According to TASK, CuLiO4Sc2 (R-3m) (SL with (m, n) = (1, 1)) has an electron effective mass of 1.18 m_e.
According to DFT (PBEsol), Ag3Co3SSe5 (Cm) (remark: doubtful: the cell and its end members may not have kept one structure) has a mixing enthalpy with respect to R-3m AgCoS2 and R-3m AgCoSe2 of 4.930 meV per atom.
At the DFT (PBEsol) level, BeGe2MgP4 (I-4) (biaxially strained by -2.4% in the (001) plane) (remark: doubtful) shows a static dielectric constant of 13.
According to PET-OMAD-S (machine-learned potential), V5Mo (P-3m1) has a mean atomic volume of 13 A^3/atom.
According to OFR2, Ge3PTa4 (C2) (remark: doubtful: the cell and its end members may not have kept one structure) has a mixing enthalpy with respect to I41md TaGe and I41md TaP of 3.241 meV per atom.
According to PET-OMat-S (machine-learned potential), Pb2SeSn3Te4 (C2/m) has a Hill shear modulus of 19.54 GPa, a Hill-averaged Young's modulus of 50.21 GPa, a max. Γ phonon freq. (computed cell) of 114.9 cm-1, a mixing enthalpy with respect to C2/m Pb5SeTe4 and C2/m Sn5SeTe4 of 2.625 meV per atom, a Voigt-Reuss-Hill Poisson ratio ν_VRH of 0.285 and a speed of sound (longitudinal, polycrystalline) of 3.073 km s⁻¹.
At the hybrid DFT (HSE06) level, NbPdRh2 (P4/mmm) shows a minimum optical phonon frequency ω_min at the Γ point (imaginary modes negative) of 97.25 cm-1.
According to rSCAN, Sc2ZnSb (Amm2) (remark: doubtful: it includes the strain energy of another functional's geometry) has a formation enthalpy of -0.7 eV per atom.